Crystal	Symmetry	Functional	Result
rhombohedral strontium dibromide (SrBr2)	#166	HSE06+BSE	binding energy of the lowest Q = 0 exciton 0.622 eV; E_opt (first bright exciton) 4.853 eV; BSE refractive index at 589 nm 1.853
rhombohedral HfAl3C3Si	#160	HSE06 hybrid DFT	D(E) averaged from about 0.2 eV below to about 0.2 eV above E_F 0.385 states/eV per atom
tetragonal Fe5Pt4Ni	#123	DFT (PBEsol)	a-axis lattice constant 2.659 Å; cell length c 18.30 Å; density ρ 14.36 g/cc; average nearest-neighbor distance ⟨d_NN⟩ 2.607 Å; smallest first-neighbour distance of iron 2.491 Å; longest Fe bond length in the first coordination shell 2.660 Å
triclinic H2AlCl5	#1	HSE06+BSE	binding energy of the lowest Q = 0 exciton 1.947 eV; E_opt (first bright exciton) 5.392 eV; BSE refractive index at 589 nm 1.699